{"formula": "trigonal SrBeSbH", "sg": "P3m1", "case": "Be_i⁰, 72-atom cell", "xc": "mTASK", "remark": "doubtful", "total spin magnetic moment of the cell [μB]": 1.958}
{"formula": "rutile PbO2", "case": "Cu_Pb, 1 in 8", "xc": "PBEsol+U", "remark": "doubtful", "total spin magnetic moment of the cell [μB]": 0.991, "largest on-site spin moment [μB]": 0.262}
{"formula": "triclinic Ga8Te4Se3S", "sg": "P1", "case": "Cd_Ga (site 3 of 8), 1 in 16", "xc": "LDA", "remark": "doubtful", "total spin magnetic moment of the cell [μB]": 0.489, "largest on-site spin moment [μB]": 0.052}
{"formula": "trigonal PbSi2C3", "sg": "P3m1", "case": "V_C⁰ (site 3 of 6), 36-atom cell", "xc": "rSCAN", "remark": "doubtful: the moment doesn't fit the electron count, so bands are partly filled on this k-mesh", "total spin magnetic moment of the cell [μB]": 2.107, "largest on-site spin moment [μB]": 0.195}
{"formula": "AlSb", "sg": "F-43m", "case": "Cr substituting for Al, 1 in 16", "xc": "HSE06", "total spin magnetic moment of the cell [μB]": 3, "largest on-site spin moment [μB]": 3.669}
{"formula": "Zn2Si2As3Sb", "sg": "C2", "case": "Sn substituting for Sb, 1 in 4", "xc": "TASK", "remark": "doubtful", "total spin magnetic moment of the cell [μB]": 0.201, "largest on-site spin moment [μB]": 0.058}
{"formula": "monoclinic Na5NpO6", "sg": "C2/m", "case": "V_Na⁰ (site 2 of 3), 36-atom cell", "xc": "LDA+U", "total spin magnetic moment of the cell [μB]": 0.999, "largest on-site spin moment [μB]": 0.096}
{"formula": "BaCe2ZnS5", "sg": "I4/mcm", "case": "neutral Ba-on-Ce antisite, 36-atom cell", "xc": "PBEsol", "total spin magnetic moment of the cell [μB]": 6, "largest on-site spin moment [μB]": 0.809}